DFT results

compound	symmetry	functional	remark	result
Cd2BeO3	Cmc21, No. 36	GGA-PBEsol	-	hole mass (harmonic mean over directions) 2.177 m_e; shear modulus (Hill average) 39.86 GPa; Young's modulus (Hill average) 108.8 GPa; Poisson's ratio (Hill average) 0.365; longitudinal speed of sound in a polycrystal 5.367 km/s
Ir4SbAs3S4	R3, No. 146	GGA-PBEsol	-	hole mass (harmonic mean over directions) 0.507 m_e; energy of mixing from IrSbS and IrAsS in the P213 structure 24.04 meV/atom
CrLaCl6	Fm-3m, No. 225	HSE	doubtful	hole mass (harmonic mean over directions) 1.792 m_e
Ga3AlSb4O16	C2, No. 5	GGA-PBEsol	doubtful	hole mass (harmonic mean over directions) 2.628 m_e
BiSc2SbTe6	Pm, No. 6	r²SCAN+D3(BJ)	-	hole mass (harmonic mean over directions) 0.569 m_e
ordered In0.25Ga0.75S	Cm, No. 8	r²SCAN+D3(BJ)	-	hole mass (harmonic mean over directions) 0.431 m_e; shear modulus (Hill average) 20.75 GPa; Young's modulus (Hill average) 52.61 GPa; energy of mixing from GaS and InS in the R-3m structure 21.88 meV/atom; Poisson's ratio (Hill average) 0.268
TlBeSbCl6	P3, No. 143	rev-vdW-DF2	doubtful	hole mass (harmonic mean over directions) 2.175 m_e
Rh2Cs2SeS3	Cm, No. 8	r²SCAN	doubtful	hole mass (harmonic mean over directions) 1.016 m_e